Simulation summary

amorphous InGaZnO4 (cooled at 270 K/ps), In atom (bonded to 5 O at 2.09 to 2.19 Å), defect-free, quenched sample 5 by HSE06 on r2SCAN geometries (remark: such values missed their lab check, which had only other elements; a learned potential made the glass; the sign means little, as η is near 1) → ¹¹⁵In NQCC (C_Q) -201 MHz
a-In–Ga–Zn–O with cation ratio In:Ga:Zn = 2:1:1, In atom (bonded to 6 O; 3.93 Å from the defect) at an O vacancy (charge 0; the missing O was bonded to 2 In and 2 Zn; nearest metals Zn at 1.6 Å, In at 1.9 Å, In at 2.2 Å, Zn at 2.4 Å and In at 3.5 Å) by LAK on r2SCAN geometries (remark: such values missed their lab check, which had only other elements; a learned potential made the glass) → ¹¹⁵In NQCC (C_Q) 169 MHz